DFT results

3C-SiC (F-43m), La on C's site; r²SCAN; number of unpaired electrons in the +5 charge state 0.0; number of unpaired electrons in the +4 charge state 1; number of unpaired electrons in the +3 charge state 0.0; number of unpaired electrons in the +2 charge state 1; number of unpaired electrons in the +1 charge state 0.0; number of unpaired electrons in the 0 charge state 1
ordered In₀.₁₂₅Al₀.₈₇₅N (Cm), Y-for-Al substitution, an ordered alloy, on the 2a site with 4 N neighbours at a mean 1.91 Å; r²SCAN; number of unpaired electrons in the +1 charge state 1; number of unpaired electrons in the 0 charge state 0.0
monoclinic ZrO₂, Ru-for-Zr substitution; r²SCAN (remark: the spin is unsure); number of unpaired electrons in the +4 charge state 0.0; number of unpaired electrons in the +3 charge state 1; number of unpaired electrons in the +2 charge state 2; number of unpaired electrons in the +1 charge state 3; number of unpaired electrons in the 0 charge state 2; number of unpaired electrons in the -1 charge state 1
anatase TiO2 (I41/amd), La on Ti's site; r²SCAN (remark: the spin is unsure); number of unpaired electrons in the +3 charge state 2; number of unpaired electrons in the -1 charge state 0.0; local magnetic moment on the La atom in charge state +3, within its PAW sphere -0.01 μB
rhombohedral AlF₃, Ti interstitial; r²SCAN (remark: the spin is unsure; a lower state may be missing); number of unpaired electrons in the +3 charge state 1; number of unpaired electrons in the +2 charge state 2; number of unpaired electrons in the +1 charge state 3; number of unpaired electrons in the 0 charge state 2; number of unpaired electrons in the -1 charge state 3; number of unpaired electrons in the -2 charge state 2
monoclinic HfO₂, Pd interstitial; r²SCAN (remark: the spin is unsure; a lower state may be missing); number of unpaired electrons in the +2 charge state 0.0; number of unpaired electrons in the +1 charge state 1; number of unpaired electrons in the 0 charge state 0.0; number of unpaired electrons in the -2 charge state 0.0; local magnetic moment on the Pd atom in charge state +1, within its PAW sphere 0.65 μB
rhombohedral YOF (R-3m), Ru on Y's site; r²SCAN (remark: the spin is unsure); number of unpaired electrons in the -3 charge state 0.0; local magnetic moment on the Ru atom in charge state +3, within its PAW sphere 1.27 μB; local magnetic moment on the Ru atom in charge state +2, within its PAW sphere 0.72 μB; local magnetic moment on the Ru atom in charge state 0, within its PAW sphere 2.40 μB; local magnetic moment on the Ru atom in charge state -1, within its PAW sphere 1.69 μB; local magnetic moment on the Ru atom in charge state -2, within its PAW sphere 0.92 μB
ordered Ge₀.₂₅Si₀.₇₅ (P4̄m2), Ta-for-Ge substitution, an ordered alloy; r²SCAN (remark: the spin is unsure); number of unpaired electrons in the +1 charge state 0.0; number of unpaired electrons in the 0 charge state 1; number of unpaired electrons in the -1 charge state 2; local magnetic moment on the Ta atom in charge state 0, within its PAW sphere 0.56 μB; local magnetic moment on the Ta atom in charge state -1, within its PAW sphere 0.95 μB
α-quartz SiO2 (P3221), B on O's site; r²SCAN (remark: the spin is unsure; a lower state may be missing); number of unpaired electrons in the +1 charge state 0.0
cubic Dy₂O₃, C interstitial; r²SCAN (remark: the spin is unsure; a lower state may be missing); number of unpaired electrons in the +4 charge state 0.0; number of unpaired electrons in the +3 charge state 1; number of unpaired electrons in the +2 charge state 0.0; number of unpaired electrons in the +1 charge state 1; number of unpaired electrons in the 0 charge state 2; number of unpaired electrons in the -1 charge state 1
cubic BAs, Zr-for-B substitution; r²SCAN; number of unpaired electrons in the +1 charge state 0.0; number of unpaired electrons in the 0 charge state 1
ordered Hf₀.₅Zr₀.₅O₂ (P2₁), C-for-Hf substitution, an ordered alloy; r²SCAN; number of unpaired electrons in the -4 charge state 0.0; local magnetic moment on the C atom in charge state +3, within its PAW sphere 0.00 μB; local magnetic moment on the C atom in charge state -3, within its PAW sphere 0.33 μB
tetragonal PbTiO3 (P4mm), H on O's site, on the 1b site with 1 Ti neighbours at a mean 1.76 Å; r²SCAN; number of unpaired electrons in the +1 charge state 0.0; number of unpaired electrons in the 0 charge state 1
C (Fd3̄m), Ag interstitial; r²SCAN (remark: the spin is unsure; a lower state may be missing); number of unpaired electrons in the +1 charge state 0.0; number of unpaired electrons in the 0 charge state 1; number of unpaired electrons in the -1 charge state 0.0; local magnetic moment on the Ag atom in charge state 0, within its PAW sphere 0.07 μB
alpha-Si₃N₄, As interstitial; r²SCAN (remark: the spin is unsure; a lower state may be missing); number of unpaired electrons in the -3 charge state 0.0; local magnetic moment on the As atom in charge state +2, within its PAW sphere 0.42 μB; local magnetic moment on the As atom in charge state 0, within its PAW sphere 0.39 μB; local magnetic moment on the As atom in charge state -2, within its PAW sphere 0.37 μB
β-Ga2O3 (C2/m), Pb on Ga's site, on the 4i site with 6 O neighbours at a mean 2.00 Å; r²SCAN; number of unpaired electrons in the +1 charge state 0.0; number of unpaired electrons in the 0 charge state 1; number of unpaired electrons in the -1 charge state 0.0; local magnetic moment on the Pb atom in charge state 0, within its PAW sphere 0.26 μB
As₂Se₃ (C2/m), Ge-for-As substitution, on the 4i site with 6 Se neighbours at a mean 2.68 Å; r²SCAN+rVV10; number of unpaired electrons in the +1 charge state 0.0; number of unpaired electrons in the 0 charge state 1; number of unpaired electrons in the -1 charge state 0.0; local magnetic moment on the Ge atom in charge state 0, within its PAW sphere 0.16 μB
ordered Sc₀.₁₂₅Al₀.₈₇₅N (Cm), C interstitial, an ordered alloy; r²SCAN (remark: the spin is unsure; a lower state may be missing); number of unpaired electrons in the +4 charge state 0.0; number of unpaired electrons in the +3 charge state 1; number of unpaired electrons in the +2 charge state 0.0; number of unpaired electrons in the +1 charge state 1; number of unpaired electrons in the 0 charge state 2; number of unpaired electrons in the -1 charge state 1
2H-MoS2 (P63/mmc), Zr on Mo's site; r²SCAN+rVV10 (remark: the spin is unsure); number of unpaired electrons in the 0 charge state 0.0; number of unpaired electrons in the -1 charge state 1; number of unpaired electrons in the -2 charge state 0.0; local magnetic moment on the Zr atom in charge state -1, within its PAW sphere 0.06 μB
YAG (Y₃Al₅O₁₂), Zr-for-Y substitution; r²SCAN (remark: the spin is unsure); number of unpaired electrons in the +1 charge state 0.0; number of unpaired electrons in the 0 charge state 1; number of unpaired electrons in the -1 charge state 0.0; local magnetic moment on the Zr atom in charge state 0, within its PAW sphere 0.60 μB
WO₃ (P2₁/c), As-for-W substitution; r²SCAN; number of unpaired electrons in the +2 charge state 1; number of unpaired electrons in the +1 charge state 0.0; number of unpaired electrons in the -1 charge state 0.0
α-TeO₂ (P4₁2₁2), C interstitial; r²SCAN (remark: the spin is unsure; a lower state may be missing); number of unpaired electrons in the +4 charge state 0.0; number of unpaired electrons in the +2 charge state 0.0; number of unpaired electrons in the 0 charge state 0.0; number of unpaired electrons in the -1 charge state 1
cubic GaAs, Re-for-Ga substitution; r²SCAN (remark: the spin is unsure); number of unpaired electrons in the +1 charge state 1; number of unpaired electrons in the 0 charge state 0.0; local magnetic moment on the Re atom in charge state +1, within its PAW sphere 0.74 μB
sinoite (Si₂ON₂), Cr-for-Si substitution; r²SCAN; number of unpaired electrons in the -4 charge state 4; local magnetic moment on the Cr atom in charge state +1, within its PAW sphere 1.03 μB; local magnetic moment on the Cr atom in charge state 0, within its PAW sphere 1.77 μB; local magnetic moment on the Cr atom in charge state -1, within its PAW sphere 2.54 μB; local magnetic moment on the Cr atom in charge state -2, within its PAW sphere 3.19 μB; local magnetic moment on the Cr atom in charge state -3, within its PAW sphere 2.74 μB